Compound & System & Theory & Remark & Result \\
\hline
cleavage of the In–N bond by aqueous HF2⁻ in the In(OH)2(H2O)-NHIn(OH)2(H2O) cluster model of InN & plus 3 explicit H2O, etchant conc. 1 M, route beginning with attachment of the incoming group to the metal & ωB97M-V/SMD//B3LYP-D4 & this method missed its lab check; includes the metal's uptake of water; the metal may hold too few waters; forms with a further bridge, which can be much lower, were left out & free energy of the pre-reaction complex with respect to the isolated reactants at 25 °C -36.5 kJ/mol; relative Gibbs energy of TS1 (In-F formation, 25 °C, separated reactants taken as zero) -16.2 kJ/mol; ΔG for forming the first intermediate, with the bond unbroken and a new non-water ligand on the metal, from the separate reactants at 25 °C -58.7 kJ/mol; Gibbs energy at 25 °C of the second transition state, where the indium–fluorine bond forms, referenced to infinitely separated reactants -11.2 kJ/mol; ΔG of the second intermediate vs. separated reactants (bond intact, new ligand other than H2O on the metal, 25 °C) -68.9 kJ/mol; ΔG‡ for In-N bond cleavage via TS3 measured from the separated reactants at 25 °C 5.5 kJ/mol \\
the second transition state in the aqueous cleavage of the Si-O bond of SiF3-OPO(OH)2 (a cluster model of phosphosilicate glass) by F⁻ & 3 further explicit waters, etchant at 1 mol/L, associative path; at this point: H transfer & ωB97M-V/SMD//B3LYP-D4 & - & Wiberg bond order between the central Si and the leaving O 0.62; IAO charge on the central Si atom 2.03 e; IAO charge on the leaving O -0.98 e \\
non-crystalline SiO2 with 4.1 surface OH groups per square nanometer & reaction O-H* + Hf(NMe2)4 → O-Hf(NMe2)3* + HNMe2 (Hf(NMe2)4 = tetrakis(dimethylamido)hafnium) at a full inhibitor layer of butylphosphonic acid (bound by BuPO3H2 + OH* → PC4H10O3* + H2O; 3.4 per nm²), less one molecule per cell,, 1.45 nm² surface unit cell & HSE06-D3(BJ)//r²SCAN+rVV10 & not checked against measurements; one patch of a glass that a learned potential made; the separated products may be too high; the slab has a lower form & overall reaction energy, separated reactants to separated products -0.99 eV \\
4H-carborundum & Au on the C site (Au_C), at the 2b Wyckoff position with 4 Si nearest neighbours, average distance 1.88 Å & DFT-r2SCAN & this charge state isn't settled & net atomic charge of Au from Bader analysis, defect charge state +1 -1.78 e; net atomic charge of Au from Bader analysis, defect charge state -1 -2.33 e \\